First-principles data

Crystal & System & Method & Remark & ¹⁷O NMR quadrupolar coupling parameter C_Q [MHz] & Quadrupole asymmetry parameter η \\
\hline
InGaZnO$_4$ (amorphous) & O atom (bonded to 2 In and 1 Ga; 3.42 Å from the defect) at an O vacancy holding two H (charge +2; as one H on metal and a hydroxyl; the missing O was bonded to 1 In and 2 Ga; nearest metals Ga at 1.9 Å, Ga at 2.1 Å, In at 2.3 Å, Zn at 2.9 Å and Zn at 3.1 Å) & r2SCAN meta-GGA & such values missed their lab check; a learned potential made the glass; includes a lasting rearrangement of the glass & 4.32 & 0.61 \\